When monoclinic InGaAl2N4 in Pm, no. 6 is calculated with PBEsol, the mass density is 5.180 g/cm^3 and the mean nearest-neighbour distance is 1.928 Å.
We ran WC on monoclinic TaWMoP3 in Cm, no. 8 and found that its calculated bandgap energy is 0.00 eV.
We ran PBEsol+D3 on trigonal Cu2GaAlO4 in P-3m1, no. 164 (+3% equibiaxial strain in (0001)) (remark: without LO-TO splitting) and found that its top zone-centre optical mode is 775 cm⁻¹.
We ran rev-vdW-DF2 on Ge2NbAsTe5 in P3m1 and found that its V/N is 26.9 Å^3/atom.
We ran PBEsol on orthorhombic Ti2ZrNbGe2Si6 in C222, no. 21 and found that its density of states within about 0.4 eV of the Fermi energy is 0.292 states/eV per atom.
We ran PBEsol on cubic BaMgFeH6 in F-43m, no. 216 and found that its mass density is 3.927 g/cm^3, its mean nearest-neighbour distance is 1.809 Å, its cell length a is 7.231 Å and its mean bond length between the Mg site and its 12 nearest neighbours is 2.566 Å.
When Ba4Ti3O10 in Cmce (+2.4% uniaxial strain along [010]) is calculated with MACE-MPA-0 (machine-learned potential), the E_strain is 4.081 meV atom⁻¹ and the uniaxial stress (+ tensile, − compressive) is 3.693 GPa.
When TiV2NbO8 in C2/m (-1% biaxial strain in the (010) plane) is calculated with PET-OMat-S (machine-learned potential), the V/N is 11.0 Å^3/atom.